{"formula": "orthorhombic K₂Sn₂Se₃", "sg": "Pmmn", "xc": "rev-vdW-DF2", "volume per atom [Å^3/atom]": 33.6}
{"formula": "Zr6Co2C5N", "sg": "Pmmm", "xc": "DFT-PBEsol", "volume per atom [Å^3/atom]": 12.6}
{"formula": "monoclinic LiBi₂VO₆", "sg": "Cc", "xc": "r2SCAN+rVV10", "volume per atom [Å^3/atom]": 14.4}
{"formula": "monoclinic ZrTi₂O₅", "sg": "C2/m", "xc": "r2SCAN+U", "volume per atom [Å^3/atom]": 12.5}
{"formula": "orthorhombic ScFe₄Si₂", "sg": "Pnnm", "case": "no spin", "xc": "DFT (r2SCAN)", "volume per atom [Å^3/atom]": 12.2}
{"formula": "trigonal MgCu₂Ag", "sg": "P3", "xc": "DFT (r2SCAN)", "volume per atom [Å^3/atom]": 15.0}
{"formula": "cubic Li₃Nd₃Sb₄", "sg": "I4̄3d", "xc": "r2SCAN+rVV10", "volume per atom [Å^3/atom]": 24.0}
{"formula": "In3NbS6", "sg": "Imm2", "xc": "r2SCAN+rVV10", "volume per atom [Å^3/atom]": 22.6}